First-principles data

1. Ir3Pd in #166: DFT (LDA) N(E) within ~0.2 eV of E_F 1.069 states/eV per atom, Fermi-surface average of v_F 4.934 10⁵ m/s